Simulation summary

The (110) surface of SiN2 [Pa-3] (6.3 Å film) was studied in DFT (LDA), where its electron affinity equals 5.2 eV. A 2D sheet of Mn2CoO6 [C2/m, no. 12] (2 layers thick) was studied in r2SCAN+D3(BJ) (remark: not the ground state), where its electron affinity equals 7.7 eV. Within DFT (PBEsol), a neutral F vacancy (site 3 of 3) in a sheet of MgSb2F8 (33-atom cell) (remark: doubtful) is found to have an electron affinity of 4.0 eV. A (100) slab of Ag2GeS2Te [Imm2, no. 44] (8.3 Å thick film) was studied in DFT (PBEsol), where its electron affinity equals 4.6 eV. The (11-20) surface of Ca3SeC3 [P-6m2] (8.1 Å film) was studied in sX-LDA, where its electron affinity equals 2.4 eV. Within DFT (r2SCAN), a (101) slab of Cs2TeI4 [I4/mmm, no. 139] (19.3 Å thick film) is found to have an electron affinity of 3.3 eV. Within HSE06@PBE, the (010) surface of LaCO [C2/m] (7.9 Å film) is found to have an electron affinity of 0.9 eV. Within DFT (r2SCAN), a (010) slab of GaAl3BAs5 [Imm2, no. 44] (7.7 Å thick film) is found to have an electron affinity of 4.4 eV.